DFT results

When SrPd2B2 in Fddd is calculated with DFT-PBEsol, the DOS within ~0.2 eV of E_F is 0.442 states/eV per atom.

When HfZr2Pt4Ge4 in Immm (using the HfZr2Ni4Ge4 cell parameters) is calculated with BEEF-vdW, the DOS within ~0.4 eV of E_F is 0.287 states/eV per atom.

We ran DFT-PBEsol on GeAl2S4 in C2/m and found that its V/N is 19 Å³ per atom.

We ran MACE-MPA-0 (machine-learned potential) on MnSiAl2 in I4/mmm and found that its V/N is 13 Å³ per atom.

When AgCu2Br4 in P-42m (P = 1 GPa) is calculated with DFT-r2SCAN, the R at 589 nm is 6.016 %, the refractive index at 589 nm is 1.641, the extinction coefficient k at 589 nm is 0.098, the refractive index at 193 nm is 2.304 and the extinction coefficient k at 193 nm is 0.663.

When La4Sc4Ge4CN in Cmmm (ε_[100] = +1.6%, uniaxial) is calculated with SG4, the calculated E_g is 0.0 eV.

We ran MVS on Zn3Ge in P63/mmc and found that its calculated E_g is 0.0 eV.

When palladium(II) sulfide (PdS) in P6_3/mmc (biaxial ε_∥ = -2%, (0001) plane) is calculated with MACE-MPA-0 (machine-learned potential), the lowest zone-centre optic mode frequency (negative when imaginary) is 71.02 cm^-1.

When LaNiPd3In in R3m is calculated with PET-OMat-S (machine-learned potential), the V/N is 18 Å³ per atom.

When Ac2HfN2O2 in I4/mmm is calculated with DFT-r2SCAN, the median photon energy hν for optical transitions is 7.009 eV.

We ran DFT-HSE06 on CdSiN2 in I-42d (biaxial ε_∥ = +1.2%, (001) plane) and found that its calculated E_g is 3.0 eV.

When Nb3VSe10 in Pm (biaxial ε_∥ = +2%, (001) plane) is calculated with BEEF-vdW, the strain energy is 4.698 meV atom⁻¹ and the half-trace of the in-plane stress tensor (compression negative) is 1.311 GPa.